Relaxed structures from a DFT study of an O vacancy near the interface of orthorhombic HfO2(100) on amorphous Al2O3

They can include metastable forms and reference structures, such as a clean host or a free molecule. Learned potentials proposed many of the starting structures, and made any amorphous part.

A periodic cell (Al108Hf100O361, charge -2), relaxed in HSE06:
569
Lattice="11.312 11.2991 0 -11.2096 11.2991 0 0 0 24.4026" pbc="T T T"
O 7.157 15.243 0.016
O 3.71 8.054 0.149
O -7.649 8.165 0.112
O 7.541 8.647 0.095
O -3.839 8.721 0.115
O -6.777 10.742 0.088
O -5.008 12.874 0.116
O 6.191 12.897 0.068
O -4.108 15.242 0.061
O 1.353 3.405 0.186
O -2.677 6.123 0.15
O 1.401 14.748 0.166
O -6.521 15.744 0.219
O -2.576 17.383 0.182
O -1.269 10.115 0.258
O 4.752 15.788 0.277
O 10.042 10.052 0.356
O -0.167 6.532 0.544
O -9.439 10.968 0.526
O 2.224 11.072 0.533
O -2.27 13.476 0.456
O 9.053 13.498 0.55
O -0.087 17.772 0.532
Hf -4.846 11.032 0.928
Hf 6.423 11.085 0.901
Hf -2.427 4.258 1.133
Hf 4.175 6.322 1.057
Hf -9.307 12.971 1.129
Hf 2.058 13.017 1.115
Hf -2.362 15.532 1.136
Hf 4.199 17.685 1.065
Hf -0.174 8.455 1.163
Hf -0.155 19.646 1.197
Hf 1.055 5.113 1.416
Hf 3.447 9.693 1.381
Hf 1.135 16.379 1.413
Hf -3.708 7.235 1.495
Hf -8.02 9.707 1.459
Hf -1.317 11.908 1.485
Hf -5.669 14.317 1.462
Hf 5.604 14.332 1.478
Hf -3.673 18.485 1.48
Hf 9.897 11.904 1.551
O -7.441 13.1 1.826
O 3.882 13.15 1.905
O 1.576 8.556 2.026
O -3.093 10.912 1.963
O 8.175 10.853 1.997
O -0.666 4.067 2.096
O -0.592 15.332 2.075
O 1.59 19.852 2.065
O 5.929 6.129 2.228
O -5.326 6.215 2.237
O -1.815 7.939 2.374
O -6.169 10.177 2.45
O 0.533 12.433 2.438
O -1.757 19.193 2.414
O 0.435 1.151 2.485
O 2.813 5.637 2.521
O 5.159 10.226 2.482
O 2.87 16.939 2.521
O -3.895 14.692 2.556
O 7.375 14.738 2.554
O -7.4 7.976 2.722
O 3.923 7.961 2.736
O -5.154 12.5 2.692
O 6.148 12.539 2.707
O 1.635 3.392 2.769
O -2.899 5.678 2.776
O -0.648 10.213 2.755
O 1.709 14.693 2.77
O -2.853 16.94 2.784
O -0.634 21.517 2.838
O -4.143 8.54 3.123
O 7.111 8.481 3.124
O -8.596 10.884 3.141
O 0.471 17.644 3.145
O 0.433 6.338 3.154
O 2.731 10.852 3.163
O -1.801 13.042 3.192
O 9.443 13.046 3.237
O -6.319 15.224 3.226
O 4.965 15.274 3.236
Hf 2.15 7.425 3.725
Hf -2.432 9.639 3.653
Hf 8.783 9.62 3.669
Hf -6.863 11.938 3.704
Hf 4.424 11.936 3.709
Hf -0.078 14.169 3.739
Hf -0.142 2.892 3.756
Hf -4.655 5.13 3.84
Hf -4.613 16.402 3.845
Hf 2.175 18.698 3.77
Hf 0.884 10.847 4.042
Hf -3.645 13.116 4.047
Hf 3.071 4.083 4.098
Hf -1.381 6.344 4.053
Hf -5.926 8.617 4.073
Hf 5.34 8.625 4.09
Hf -10.44 10.855 4.098
Hf 7.606 13.137 4.08
Hf 3.142 15.371 4.106
Hf -1.345 17.636 4.063
O 0.969 8.817 4.632
O -3.544 11.056 4.622
O 7.724 11.064 4.649
O -8.025 13.312 4.63
O 3.256 13.316 4.645
O -1.283 4.314 4.674
O -5.808 6.585 4.708
O 5.468 6.578 4.71
O -1.219 15.598 4.661
O 1.021 20.118 4.658
O 0.173 1.298 5.118
O 2.433 5.831 5.114
O -2.054 8.087 5.053
O -6.566 10.36 5.098
O 4.709 10.367 5.138
O 0.251 12.577 5.085
O 2.484 17.115 5.12
O -2.004 19.375 5.082
O -4.274 14.817 5.167
O 6.983 14.844 5.179
O -5.413 12.59 5.344
O 1.32 3.549 5.384
O -3.18 5.818 5.36
O -7.701 8.093 5.36
O 3.57 8.099 5.357
O -0.918 10.338 5.354
O 5.862 12.6 5.364
O 1.375 14.838 5.383
O -3.125 17.1 5.364
O -0.854 21.638 5.415
O -0.184 6.554 5.826
O -4.666 8.823 5.814
O 6.615 8.827 5.825
O 2.094 11.043 5.837
O -9.166 11.055 5.841
O -2.38 13.317 5.809
O 8.867 13.332 5.847
O -6.876 15.584 5.842
O -0.121 17.847 5.823
O 4.384 15.585 5.857
Hf -0.28 8.606 6.347
Hf -2.537 4.078 6.393
Hf 4.222 6.343 6.376
Hf -4.76 10.857 6.356
Hf 6.503 10.86 6.377
Hf -9.255 13.09 6.378
Hf 2.015 13.08 6.37
Hf -2.481 15.36 6.38
Hf 4.275 17.642 6.387
Hf -0.237 19.896 6.375
Hf 0.976 5.133 6.706
Hf -3.513 7.395 6.693
Hf -8.001 9.655 6.723
Hf 3.271 9.656 6.724
Hf -1.243 11.901 6.678
Hf 10.005 11.911 6.714
Hf -5.723 14.156 6.719
Hf 5.539 14.161 6.735
Hf 1.025 16.418 6.707
Hf -3.46 18.684 6.702
O -0.713 3.969 7.302
O -5.195 6.233 7.256
O 6.064 6.23 7.256
O 1.54 8.538 7.281
O -2.958 10.771 7.288
O 8.3 10.777 7.318
O -7.434 13 7.295
O 3.833 12.995 7.3
O -0.662 15.26 7.294
O 1.588 19.844 7.294
O 0.476 1.117 7.721
O 2.746 5.646 7.695
O -1.746 7.931 7.732
O 0.526 12.414 7.703
O -3.954 14.697 7.737
O 2.793 16.945 7.698
O -6.208 10.168 7.773
O 5.063 10.163 7.797
O 7.308 14.704 7.759
O -1.697 19.223 7.752
O 1.626 3.373 8.025
O -2.829 5.648 7.964
O -7.361 7.916 7.973
O 3.906 7.916 7.975
O -0.623 10.157 7.969
O -5.072 12.436 8
O 6.191 12.44 8.018
O 1.675 14.668 8.023
O -2.775 16.938 7.965
O -0.58 21.455 8.006
O 0.406 6.253 8.454
O -4.089 8.477 8.451
O 7.175 8.468 8.464
O -8.554 10.752 8.498
O 2.71 10.751 8.495
O -1.82 13.042 8.462
O 9.441 13.049 8.491
O -6.301 15.252 8.482
O 4.959 15.257 8.489
O 0.453 17.553 8.453
Hf -0.178 2.849 9.018
Hf -4.647 5.13 8.989
Hf 2.135 7.351 8.975
Hf -2.416 9.669 9.028
Hf -6.823 11.871 9.015
Hf 4.442 11.866 9.024
Hf -0.131 14.14 9.008
Hf -4.594 16.428 8.982
Hf 2.177 18.652 8.979
Hf 8.839 9.669 9.053
Hf 3.107 3.99 9.345
Hf -1.401 6.355 9.33
Hf -10.419 10.763 9.286
Hf 0.842 10.757 9.268
Hf 3.151 15.288 9.343
Hf -1.354 17.658 9.337
Hf -5.881 8.537 9.377
Hf 5.383 8.536 9.389
Hf -3.62 13.128 9.388
Hf 7.639 13.129 9.411
O -5.902 6.498 9.817
O 5.364 6.493 9.824
O 0.943 8.755 9.898
O -3.567 11.1 9.946
O -8.013 13.249 9.927
O 3.251 13.248 9.918
O 0.993 20.056 9.913
O -1.226 4.329 9.99
O 7.698 11.104 9.972
O -1.169 15.629 9.981
O 2.457 5.716 10.217
O 2.497 17.013 10.217
O 0.203 1.192 10.281
O 0.258 12.481 10.266
O -4.208 14.867 10.318
O 7.031 14.867 10.349
O -1.994 8.083 10.381
O -1.945 19.386 10.399
O -3.224 5.847 10.516
O -6.529 10.3 10.479
O 4.735 10.299 10.496
O -3.174 17.152 10.519
O -7.745 8.031 10.628
O 3.523 8.031 10.636
O -0.982 10.379 10.575
O 10.277 10.384 10.604
O 1.31 3.465 10.694
O -5.485 12.631 10.676
O 5.776 12.625 10.689
O 1.361 14.755 10.682
O -4.531 8.843 11.002
O 6.733 8.846 11.015
O -2.356 13.31 11.139
O -0.189 6.578 11.172
O -9.159 10.883 11.178
O 2.107 10.873 11.174
O 8.897 13.313 11.166
O -6.866 15.519 11.22
O 4.388 15.525 11.212
O -0.145 17.882 11.176
Hf 1.93 12.846 11.479
Hf -9.339 12.858 11.493
Hf -2.666 4.134 11.632
Hf 4.09 6.256 11.603
Hf -0.244 8.703 11.61
Hf -2.62 15.433 11.617
Hf 4.133 17.558 11.597
Hf -0.2 20.003 11.626
Hf -4.766 10.808 11.663
Hf 6.494 10.809 11.688
Hf 0.794 5.022 11.886
Hf -3.422 7.375 11.931
Hf 0.844 16.316 11.867
Hf -3.373 18.674 11.949
Hf -7.884 9.505 12.088
Hf 3.391 9.505 12.099
Hf -1.232 11.9 12.13
Hf 10.023 11.899 12.155
Hf -5.901 14.011 12.194
Hf 5.38 14.029 12.179
O -5.381 6.775 12.331
O 5.88 6.778 12.347
O -0.862 4.082 12.646
O -0.818 15.381 12.627
O 2.358 5.899 12.7
O -2.863 10.629 12.656
O 8.393 10.629 12.689
O -7.82 13.257 12.742
O 3.454 13.266 12.715
O 2.399 17.208 12.692
O 1.495 8.493 12.753
O 1.54 19.795 12.76
O 0.397 1.624 12.904
O 0.456 12.921 12.886
O -4.124 14.662 12.931
O 7.143 14.674 12.952
O -2.963 5.674 13.073
O -1.626 8.044 13.073
O -0.196 10.297 13.056
O -2.92 16.967 13.078
O -1.578 19.347 13.095
O -0.149 21.6 13.081
O -6.075 9.769 13.154
O 5.197 9.783 13.176
O -5.135 12.206 13.163
O 6.148 12.225 13.185
O -7.461 7.679 13.392
O 3.807 7.685 13.405
O -3.905 8.211 13.799
O 7.353 8.208 13.822
O 1.399 15.185 13.822
O -1.863 1.926 13.904
Al -0.333 2.948 13.937
O 1.355 3.862 13.875
Al 5.606 7.738 13.903
Al -5.657 7.755 13.867
O -8.416 10.402 13.871
O 2.854 10.398 13.881
O -1.805 13.221 13.873
Al -0.278 14.245 13.91
Al 2.102 7.127 14.018
Al -2.627 9.467 14.032
Al 2.144 18.429 14.011
Al 8.624 9.467 14.067
Al 2.917 14.21 14.115
O -6.821 15.053 14.143
O 4.451 15.077 14.1
Al 2.862 2.872 14.17
Al 1.184 9.866 14.152
Al 1.23 21.173 14.17
Al -3.303 13.998 14.322
Al 7.94 13.987 14.346
O 0.3 6.331 14.426
O 0.351 17.637 14.436
Al -3.605 5.689 14.717
Al -1.139 7.313 14.688
Al -3.557 16.987 14.726
Al -1.089 18.615 14.705
O -5.353 6.045 14.78
O 5.899 6.027 14.793
Al -4.86 11.621 14.792
Al 6.399 11.62 14.812
Al -7.081 9.909 14.98
Al 4.182 9.901 15.007
Al 4.433 5.134 15.2
O -3.538 10.495 15.207
Al 4.504 16.438 15.176
O 2.733 5.799 15.312
O 1.572 8.388 15.251
O -1.276 9.009 15.331
O 7.727 10.503 15.252
O 2.792 17.083 15.313
O 1.624 19.687 15.257
O -3.189 4.097 15.404
Al 0.966 4.943 15.388
O -4.245 13.096 15.439
O -3.115 15.394 15.391
Al 1.012 16.229 15.365
O -1.225 20.307 15.362
O -6.033 8.484 15.461
O 5.236 8.479 15.499
O 7.004 13.094 15.485
O -8.952 13.407 15.534
O 2.286 13.468 15.472
O -0.491 3.83 15.583
O -10.522 10.936 15.606
O 0.744 10.94 15.571
O -0.433 15.117 15.555
O -2.387 6.567 15.698
O -2.345 17.877 15.707
O -6.247 11.295 15.761
O 5.023 11.282 15.79
Al 1.621 12.251 16.421
O -8.056 9.911 16.497
Al -0.317 9.927 16.526
O 3.216 9.886 16.521
Al -9.631 12.211 16.502
Al -0.273 21.224 16.558
Al -1.926 3.926 16.662
Al -1.855 15.208 16.656
Al 2.178 8.6 16.921
Al -3.126 10.253 16.906
O 4.458 16.151 16.925
Al 2.238 19.909 16.917
O 4.381 4.871 16.956
Al -5.199 8.104 16.976
Al 6.034 8.119 17.045
Al 8.125 10.256 16.957
Al -3.926 13.275 17.136
O 1.155 5.225 17.21
Al 7.318 13.262 17.184
O 1.198 16.522 17.183
O -2.248 2.285 17.31
O -3.466 8.578 17.279
O 7.781 8.585 17.324
O -2.188 13.574 17.303
O -4.666 6.42 17.409
O -1.53 10.832 17.371
O 9.732 10.827 17.422
O -4.62 17.724 17.426
Al 2.894 5.663 17.525
Al -6.967 10.981 17.455
Al 4.281 10.987 17.487
Al 2.947 16.941 17.453
Al -2.757 6.839 17.626
Al -2.71 18.142 17.635
O 0.676 9.122 17.743
O -4.031 11.576 17.667
O 2.786 12 17.722
O 0.434 12.727 17.657
O 3.134 18.662 17.729
O 0.391 1.358 17.759
O 3.065 7.379 17.775
O 7.26 11.579 17.762
O -8.474 11.957 17.826
O -4.822 14.503 17.831
O 0.755 20.448 17.776
O -5.955 9.399 17.893
O 6.435 14.484 17.917
Al -5.327 16.13 17.901
Al 5.941 16.125 17.899
O -2.236 16.347 17.95
O -2.331 5.041 17.964
O 5.289 9.409 17.982
O -1 7.121 18.202
O -0.942 18.447 18.211
Al -1.182 12.407 18.295
Al 10.042 12.429 18.298
Al 0.239 17.144 18.548
Al 0.195 5.848 18.576
O -6.223 11.607 18.984
O 5.03 11.643 19.009
Al 1.612 12.417 19.034
Al -9.621 12.403 19.15
Al -0.012 8.332 19.248
O 3.056 5.357 19.325
O 3.134 16.646 19.269
Al 0.079 19.621 19.266
Al -4.391 11.442 19.392
O 1.249 18.292 19.437
O 1.168 7.009 19.475
Al 6.83 11.422 19.485
Al -6.293 9.215 19.582
O 1.643 2.859 19.727
O -3.336 6.761 19.705
Al 4.91 9.236 19.686
O 0.339 11.155 19.737
O 1.69 14.173 19.666
O -5.418 16.218 19.66
O 5.836 16.223 19.657
O -3.268 18.056 19.693
Al 3.084 18.533 19.728
O -1.123 2.144 19.805
O -0.477 4.745 19.764
Al 2.998 7.276 19.833
O -6.301 7.475 19.835
O -8.07 9.19 19.81
O -2.485 11.552 19.793
O -1.068 13.466 19.782
O -0.408 16.055 19.757
Al -2.288 5.125 19.942
O 4.942 7.48 19.855
O 3.128 9.215 19.945
O 8.813 11.515 19.908
Al -2.216 16.423 19.93
O -1.578 8.862 20.028
O -10.771 11.144 19.951
O -1.435 20.168 20.102
Al 3.013 3.89 20.249
Al 3.066 15.178 20.206
O -3.222 3.695 20.302
Al -5.007 6.436 20.325
Al 6.249 6.446 20.325
O -4.874 10.019 20.326
O 2.691 11.845 20.304
O -4.456 12.929 20.344
O -6.808 14.137 20.331
O 4.44 14.114 20.301
O -3.169 15.012 20.287
Al 0.067 3.227 20.419
Al -6.834 12.39 20.426
O 6.811 12.909 20.438
Al 0.137 14.528 20.402
Al 6.242 14.653 20.443
O 6.297 10.068 20.473
Al -1.16 10.535 20.523
O -8.511 11.867 20.485
Al 4.331 12.363 20.464
Al -4.993 14.676 20.493
Al 10.178 10.546 20.634
Al -2.664 13.31 20.595
Al 8.594 13.29 20.645
Al -9.238 10.218 20.721
Al 1.85 10.331 20.798
O 0.682 8.956 20.926
O 0.856 20.212 20.949
Al -2.407 7.669 21.127
Al -2.328 18.938 21.105
O -1.997 5.968 21.559
O -1.916 17.256 21.55
O 2.994 7.181 21.809
O 3.054 18.47 21.78
O 2.491 4.293 21.938
O -6.284 11.621 21.942
O 2.562 15.59 21.904
O 7.754 8.6 22.009
O -3.591 8.664 22.017
O 4.695 11.594 22.018
O -4.834 17.488 22.049
O 0.195 2.778 22.123
O -4.917 6.246 22.06
Al -5.025 10.296 22.073
O 0.28 14.103 22.107
Al 5.99 10.383 22.228
O -1.306 10.575 22.254
O 1.453 11.147 22.343
O -5.003 14.771 22.296
O 6.182 14.841 22.254
Al 0.298 8.086 22.391
O -8.523 10.092 22.398
O 10.205 10.541 22.38
O -2.495 13.368 22.362
O 8.722 13.38 22.422
O 0.533 17.616 22.434
Al 0.346 19.371 22.392
O 0.468 6.335 22.454
O 5.29 8.774 22.492
O -6.03 8.882 22.506
Al 2.191 17.179 22.633
Al 2.139 5.907 22.655
O -1.437 7.983 22.837
Al -7.722 8.544 22.791
Al 3.564 8.66 22.846
Al 1.76 3.002 22.925
Al 1.851 14.285 22.918
O -1.342 19.245 22.904
Al 6.581 7.733 23.067
Al -4.746 7.772 23.084
Al -7.612 11.458 23.117
Al 3.115 11.245 23.177
Al -1.245 6.02 23.286
Al 8.768 9.524 23.335
Al -2.516 9.584 23.329
O -3.929 10.86 23.349
Al 7.217 13.799 23.313
Al -1.177 17.294 23.281
Al -1.131 2.486 23.433
Al 0.115 10.751 23.401
O 7.316 10.831 23.355
O -8.5 12.928 23.406
Al -3.912 13.762 23.404
Al -1.045 13.785 23.382
Al -5.165 16.245 23.389
Al 6.063 16.282 23.397
O 2.873 13.035 23.52
O -1.25 4.245 23.786
O 0.76 9.023 23.781
O -1.211 15.523 23.768
O 0.886 20.228 23.8
Al 0.288 21.953 23.772
O -0.152 1.099 24.198
O -0.104 12.398 24.197
O 5.973 6.623 24.323
O -5.374 6.673 24.313
O 2.423 5.797 24.373
O 2.507 17.134 24.353
